DFT results

a free-standing (100) film of 6 cation layers cut from cubic (fluorite, Fm-3m) CeO2, with 1 NH3 taken up on each face per 29 Å² cell
functional: one-shot HSE06 on r2SCAN+rVV10 orbitals and geometries
remark: not checked against measurements; sensitive to the arrangement of H; one-shot gaps come out too wide in this compound; the k-mesh can miss a band edge
average electron affinity (EA) of the top and bottom surfaces: 2.44 eV
computed band gap (counting any surface states): 3.79 eV

Cu atom adsorbed on the surface of a freestanding 1T-HfS2 monolayer
functional: r2SCAN+rVV10
remark: a shallow level, mostly set by the cell's size; depends on the cell's size; such values missed their lab check
(+/0) CTL above the VBM: 1.37 eV
(+/0) CTL below the CBM: 0.26 eV
position of the +1/0 defect transition level relative to E_vac: -5.34 eV

oxygen vacancy (V_O) close to the interface between amorphous HfO2 and amorphous InGa3Zn2O8, 5.5 Å into the amorphous HfO2 from interface 2, total charge +2, reaction: H in the O vacancy + H on a nearby anion → the vacancy + H2
functional: r2SCAN + harmonic transition-state theory
remark: one path at one site in one model; only H's modes are counted; no tunnelling; not checked against measurements
forward H/D kinetic isotope effect at 125 °C: 2.2
forward H/D kinetic isotope effect at 400 °C: 1.7

an extra Cu atom in organosilicate glass (SiCOH) with two methyl groups to three Si, charge +1, mean over cells
functional: r2SCAN+rVV10 on r2SCAN geometries
remark: not checked against measurements; the glass is a bond-switching model
Em (10 Å, from lowest-energy site): 0.79 eV

wurtzite GaN:Hf with 6.25% cation-site substitution and 2.08% of cation sites vacant for charge compensation, stress-free, one quasi-random Ga44Hf3N48 cell
functional: HSE06 on r2SCAN+rVV10 geometries
remark: this method missed its lab check
computed band gap (counting any defect levels): 2.24 eV

otherwise hydrogen-terminated GaN(0001) surface with one substitutional indium atom on the nearest same-sublattice top-layer site not bonded to the reaction site, reaction NH2* + H* → NH3(g) (recombinative desorption) at two neighbouring top atoms (Ga-NH2 and Ga-H), H on three top atoms in four, 1.05 nm² cell
functional: RPBE//r2SCAN+rVV10
remark: not checked against measurements
overall reaction energy, products separated: 1.83 eV
ΔEr to the adsorbed product state, prior to desorption: 0.73 eV
desorption energy of the gaseous product: 1.10 eV

gaseous nPrSH⁺, doublet, cation of: 1-propanethiol
functional: ωB97X-D3(BJ)
length of the shortest C-H bond: 1.090 Å
r_max(C–H): 1.102 Å
shortest C–C bond length: 1.526 Å
longest bond distance R(C–C): 1.536 Å
distance between bonded carbon and sulfur atoms: 1.777 Å
distance between bonded sulfur and hydrogen atoms: 1.353 Å

elementary step SiHBr2* + * → SiHBr* + Br* on tetragonal MoSi2(112) with Si termination
functional: rev-vdW-DF2
remark: the saddle is mainly another motion than the bond's breaking
silicon-bromine distance in the activated complex (bond being broken): 2.46 Å
magnitude of the TS imaginary frequency with the slab atoms held fixed: 14 cm^-1
q_Bader(ads) at the TS: -0.34 e
ΔZPE‡ (forward): -0.01 eV

the aqueous cleavage of the Si-N bond of Si(NH2)3-NH2 (a cluster model of silicon nitride) by HF2⁻ with NH4⁺, 3 further explicit waters, etchant at 1 mol/L, its parts already together, associative path
functional: PBE0-D3(BJ)/SMD//B3LYP-D4
remark: this method missed its lab check
relative Gibbs energy of the pre-reactive complex (25 °C, separated reactants as zero): -1.3 kJ mol⁻¹
ΔG‡(TS1) vs. separated reactants (Si–F formation, 25 °C): 24.6 kJ mol⁻¹
Gibbs free energy at 25 °C of adduct intermediate Int1 referenced to the infinitely separated reactants: -33.4 kJ mol⁻¹
free energy of the hydrogen-transfer transition state TS2 with respect to the isolated reactants at 25 °C: -23.7 kJ mol⁻¹
Gibbs energy ΔG of the 2nd intermediate (addition complex) relative to the infinitely separated reactants at 25 °C: -38.0 kJ mol⁻¹
ΔG‡ for Si-N bond cleavage via TS3 measured from the separated reactants at 25 °C: -12.0 kJ mol⁻¹

the gas-phase dissociative electron attachment e⁻ + MoH2F2 → MoH2F⁻ + F
functional: B2GP-PLYP-D3(BJ)//ωB97X-D3(BJ)
remark: not checked against measurements; a ground state's spin is unsure
thermodynamic threshold (T = 0 K): 3.99 eV

alpha-quartz SiO2 [P3221], interstitial Au, charge +2, spin 1/2, about C2 symmetry, nucleus: O with 2 Si at 1.70 Å and 1 Au at 2.04 Å, 2.04 Å from the atom with the most spin, mean of 2 alike
functional: HSE06
p-orbital spin population in the atom's PAW sphere: 0.060 electrons

interstitial H in loosely packed, low-density amorphous InGaZnO4 (4.75 g/cm³), 168-atom sample no. 4
functional: HISS
remark: a learned potential made the glass; the activation energy is too high, to judge by measurements
long-range migration barrier from the lowest-energy site, charge state +1: 1.69 eV